DFT results

Calculations on C49 hafnium disilicide with DFT (PBEsol) yield a density of states within about 0.2 eV of the Fermi level of 0.250 states/eV per atom.
Calculations on Ti3MoSi4 in Pmmm with r2SCAN meta-GGA yield a density of states within about 0.2 eV of the Fermi level of 0.551 states/eV per atom.
Calculations on HfMoSi2 in Pmm2 with r2SCAN meta-GGA yield a density of states within about 0.2 eV of the Fermi level of 0.422 states/eV per atom and a mean Fermi velocity of 5.793 10⁵ m/s.
Calculations on monoclinic ordered Zr0.5Ti0.5SSe in No. 6 with DFT (PBEsol) (remark: doubtful) yield a density of states within about 0.2 eV of the Fermi level of 0.155 states/eV per atom.